rhombohedral Mg4NiO5 (R-3m), temperature: 300; Boltzmann equation in PET-OMat, on a structure that the potential relaxed and DFT didn't (remark: without scattering by spins); lattice thermal conductivity along the b axis at 300 K from the Boltzmann transport equation with a machine-learning potential 22.71 W/m-K; lattice thermal conductivity along the c axis at 300 K (BTE, MLIP) 12.59 W/m-K